compound; symmetry; method; remark; formation energy [eV/atom]; measured
TaCrC2; R-3m; PET-OMat-S (machine-learned potential); -; -0.21; -
Sr2HfTiO6; P4/m; DFT-PBE; doubtful: it includes the strain energy of another functional's geometry; -3.25; -
CaSrF4; R-3m; PW91; -; -3.95; -
WMo3S6Te2; Imm2; PET-OMAD-S+D3(BJ) (machine-learned potential); -; -0.85; -
K2NbSbO6; Fm-3m; AM05; doubtful: it includes the strain energy of another functional's geometry; -2.01; -
PdAs6H12O4; C2/m; rev-vdW-DF2; -; -0.22; -
tetragonal K2SnBr6; P4/mnc; DFT-PBEsol; doubtful: it includes the strain energy of another functional's geometry; -1.46; K2SnBr6 (phase not stated): formation enthalpy = -1218 kJ/mol (298 K)
Al6P5As; P3m1; DFT-PBE; -; -0.60; -